Simulation summary

compound & space group & functional & average volume per atom [Å3/atom] \\
\hline
hexagonal ordered Sn$_2$CTe$_{0.5}$Se$_{0.5}$ & P$\bar{6}$m2 & PET-MAD-S 1.6 (machine-learned potential) & 20 \\